Computed values

With PBEsol, we obtain for a (10-10)-oriented surface of hexagonal Se1 V1 (No. 194) (6.3 Å thick) a density of states within about 0.2 eV of the Fermi level of 1.006 states/eV per atom. With LDA, we obtain for a 2D sheet of rhombohedral Mn1 Ni1 Se2 (No. 160) (number of layers: 2) a density of states within about 0.2 eV of the Fermi level of 0.508 states/eV per atom, a spin polarisation near the Fermi level of 53.45 % and a largest spin moment on one atom of 3.605 μB. With PBEsol, we obtain for tetragonal Pb4 Pt1 (No. 125) a density of states within about 0.2 eV of the Fermi level of 0.548 states/eV per atom. Calculations on orthorhombic Co1 Ge1 Ni1 Si1 (No. 25) with PBEsol yield a density of states within about 0.2 eV of the Fermi level of 0.535 states/eV per atom and a mean Fermi velocity of 3.172 10⁵ m/s. With r2SCAN, we obtain for a (010) film of FeNiB2 (about 7 Å thick (on the ordered crystal's own axes), with Co for the outermost Fe) a density of states within about 0.2 eV of the Fermi level of 0.442 states/eV per atom, a spin polarisation near the Fermi level of -16.77 % and a largest spin moment on one atom of 1.481 μB. Calculations on the (110) surface of ZrTiN2 (P4/mmm) (4.5 Å film) with PBEsol yield a density of states within about 0.2 eV of the Fermi level of 0.564 states/eV per atom. Calculations on a (11-20)-oriented surface of trigonal Fe1 Mo2 (No. 164) (4.3 Å thick) with PW91 yield a density of states within about 0.2 eV of the Fermi level of 1.209 states/eV per atom, a spin polarisation near the Fermi level of -8.49 % and a largest spin moment on one atom of 2.467 μB. With r2SCAN+rVV10, we obtain for a (311)-oriented surface of cubic Rh (No. 225) (4.6 Å thick) a density of states within about 0.2 eV of the Fermi level of 1.825 states/eV per atom. Calculations on the (110) surface of AgPb (Pm-3m) (10.3 Å film) with revPBE yield a density of states within about 0.2 eV of the Fermi level of 0.512 states/eV per atom. With LDA, we obtain for a 2D sheet of rhombohedral Nb1 S2 (No. 166) (1L) a density of states within about 0.2 eV of the Fermi level of 0.589 states/eV per atom. Calculations on the (100) surface of CoNiCu (I4mm) (6.2 Å film) with PBEsol yield a density of states within about 0.2 eV of the Fermi level of 1.115 states/eV per atom, a spin polarisation near the Fermi level of -67.66 % and a largest spin moment on one atom of 1.852 μB. With PBEsol, we obtain for a (11-20)-oriented surface of hexagonal C2 Mo1 Si1 (No. 186) (7.7 Å thick) a density of states within about 0.2 eV of the Fermi level of 0.512 states/eV per atom. With WC, we obtain for a (100)-oriented surface of tetragonal Co2 Hf1 Si2 (No. 139) (7.5 Å thick) a density of states within about 0.2 eV of the Fermi level of 1.006 states/eV per atom. Calculations on a (111)-oriented surface of L12 MnNi3 (8.2 Å thick) with LDA yield a density of states within about 0.2 eV of the Fermi level of 1.073 states/eV per atom, a spin polarisation near the Fermi level of -39.97 % and a largest spin moment on one atom of 3.914 μB. Calculations on the (10-10) surface of MnFeTe2 (P-3m1) (14.1 Å film) with PBEsol (remark: doubtful) yield a density of states within about 0.2 eV of the Fermi level of 0.735 states/eV per atom and a spin polarisation near the Fermi level of -9.54 %. Calculations on a (11-20)-oriented surface of rhombohedral Co1 Fe1 (No. 166) (8.7 Å thick) with PBEsol (remark: doubtful) yield a density of states within about 0.2 eV of the Fermi level of 1.178 states/eV per atom. With WC, we obtain for trigonal C1 Si3 (No. 156) a density of states within about 0.2 eV of the Fermi level of 0.218 states/eV per atom and a mean Fermi velocity of 4.890 10⁵ m/s. With LDA (VWN), we obtain for a (110)-oriented surface of tetragonal Al2 Co1 Ru1 (No. 123) (8.2 Å thick) a density of states within about 0.2 eV of the Fermi level of 0.899 states/eV per atom. Calculations on a (001)-oriented surface of orthorhombic Ni3 Pd2 (No. 71) (6.8 Å thick) with PBEsol yield a density of states within about 0.2 eV of the Fermi level of 1.821 states/eV per atom, a spin polarisation near the Fermi level of -78.86 % and a largest spin moment on one atom of 0.800 μB. With PBEsol, we obtain for a (001)-oriented surface of monoclinic Ni3 Sb2 Sn2 (No. 12) (5.1 Å thick) a density of states within about 0.2 eV of the Fermi level of 0.571 states/eV per atom. Calculations on monoclinic Mo1 Ta1 W2 (No. 15) with PBEsol (remark: doubtful) yield a density of states within about 0.2 eV of the Fermi level of 0.401 states/eV per atom. Calculations on a (11-20)-oriented surface of trigonal C3 Ge1 Si3 Sn1 (No. 156) (5.0 Å thick) with PBEsol yield a density of states within about 0.2 eV of the Fermi level of 0.308 states/eV per atom. With PBE, we obtain for the (110) surface of fcc Ca (Fm-3m) (5.8 Å film) a density of states within about 0.2 eV of the Fermi level of 1.619 states/eV per atom. With PW91, we obtain for a (001) film of LaSe (about 9 Å thick, with Mn for the outermost La) a density of states within about 0.2 eV of the Fermi level of 0.451 states/eV per atom, a spin polarisation near the Fermi level of -69.46 % and a largest spin moment on one atom of 4.347 μB.